DFT results

[r2SCAN] ordered Hf0.5Zr0.5O2 (space group Pc), oxygen divacancy (V_O–V_O), polar orthorhombic phase, Hf and Zr in alternate (001) planes, charge +2, on the O site with 2 Hf at 2.04 to 2.13 Å and 1 Zr at 2.17 Å and the O site with 2 Hf at 2.12 to 2.24 Å and 2 Zr at 2.15 to 2.26 Å (remark: such values missed their lab check): O 1s binding energy shift relative to defect-free bulk in the initial-state approximation (single atom 3.7 Å from the defect centre) = 0.65 eV, O 1s binding energy shift relative to defect-free bulk in the initial-state approximation (single atom 3.8 Å from the defect centre) = 0.29 eV, O 1s binding energy shift relative to defect-free bulk in the initial-state approximation (single atom 3.9 Å from the defect centre) = 0.25 eV, O 1s binding energy shift relative to defect-free bulk in the initial-state approximation (single atom 4.1 Å from the defect centre) = 0.34 eV, O 1s binding energy shift relative to defect-free bulk in the initial-state approximation (single atom 4.6 Å from the defect centre) = 0.50 eV
[r2SCAN] monoclinic hafnium dioxide (space group P21/c), tin–aluminum defect pair (Sn_Hf–Al_Hf), charge -3 (remark: such values missed their lab check): O 1s binding energy shift relative to defect-free bulk in the initial-state approximation (single atom 4.4 Å from the defect centre) = -0.96 eV
[r2SCAN] sapphire (aluminium oxide), substitutional phosphorus on the aluminum site (P_Al), charge -4 (remark: such values missed their lab check): O 1s binding energy shift relative to defect-free bulk in the initial-state approximation (single atom 2.9 Å from the defect centre) = -2.38 eV, initial-state O 1s BE shift vs. pristine bulk (one atom at 3.0 Å from the defect center, lower-valued of 2 distinct environments there) = -2.44 eV, initial-state chemical shift of the oxygen 1s binding energy, referenced to the perfect lattice, for the atom with the higher value of 2 distinct kinds lying 3.0 Å from the centre of the defect = -1.07 eV, O 1s binding energy shift relative to defect-free bulk in the initial-state approximation (single atom 4.8 Å from the defect centre) = -2.17 eV
[r2SCAN] quartz (silicon(IV) oxide) (space group P3221), hydrogen–carbon defect pair (H_i–C_O), charge -1 (remark: such values missed their lab check): O 1s binding energy shift relative to defect-free bulk in the initial-state approximation (single atom 2.7 Å from the defect centre) = -1.36 eV, O 1s BE shift vs. the defect-free crystal in the initial-state approximation (single atom 2.9 Å from the defect centre, 3rd highest in value of 3 environments at this distance) = -1.43 eV, initial-state O 1s core-level binding energy shift relative to the pristine crystal for an atom 2.9 Å from the defect center (2nd highest value among 3 inequivalent site types at that distance) = -0.68 eV, oxygen 1s initial-state core-level shift (CLS) in binding energy with respect to the pristine crystal, for the one atom with the highest value among 3 inequivalent types 2.9 Å from the center of the defect = -0.62 eV, initial-state O 1s BE shift vs. pristine bulk (one atom at 3.0 Å from the defect center, lower-valued of 2 distinct environments there) = -1.39 eV, initial-state chemical shift of the oxygen 1s binding energy, referenced to the perfect lattice, for the atom with the higher value of 2 distinct kinds lying 3.0 Å from the centre of the defect = -0.84 eV
[r2SCAN] InGaZnO4 (space group P2/m), Si on Ga's site next to interstitial O, Ga and Zn ordered in rows, charge -1, on the O site with 2 Ga at 1.89 to 1.90 Å and 2 Zn at 1.99 to 2.34 Å (remark: such values missed their lab check): initial-state chemical shift of the oxygen 1s binding energy, referenced to the perfect lattice, for the atom with the higher value of 2 distinct kinds lying 3.0 Å from the centre of the defect = -0.12 eV, O 1s binding energy shift relative to defect-free bulk in the initial-state approximation (single atom 3.2 Å from the defect centre) = -0.29 eV, O 1s binding energy shift relative to defect-free bulk in the initial-state approximation (single atom 3.5 Å from the defect centre) = -0.57 eV, O 1s binding energy shift relative to defect-free bulk in the initial-state approximation (single atom 3.6 Å from the defect centre) = -0.63 eV, O 1s binding energy shift relative to defect-free bulk in the initial-state approximation (single atom 3.8 Å from the defect centre) = -0.49 eV, O 1s binding energy shift relative to defect-free bulk in the initial-state approximation (single atom 5.1 Å from the defect centre) = -0.57 eV
[r2SCAN] monoclinic ZrO2 (space group P21/c), Ti on Zr's site, charge 0 (remark: such values missed their lab check): initial-state O 1s BE shift vs. pristine bulk (one atom at 1.9 Å from the defect center, lower-valued of 2 distinct environments there) = 0.21 eV, initial-state chemical shift of the oxygen 1s binding energy, referenced to the perfect lattice, for the atom with the higher value of 2 distinct kinds lying 1.9 Å from the centre of the defect = 0.37 eV, O 1s binding energy shift relative to defect-free bulk in the initial-state approximation (single atom 2.0 Å from the defect centre) = 0.16 eV, initial-state O 1s BE shift vs. the perfect crystal (avg. of 2 atoms, 2.1 Å from defect center) = -0.04 eV, initial-state O 1s BE shift vs. the perfect crystal (avg. of 2 atoms, 2.3 Å from defect center) = -0.14 eV, O 1s binding energy shift relative to defect-free bulk in the initial-state approximation (single atom 3.7 Å from the defect centre) = 0.01 eV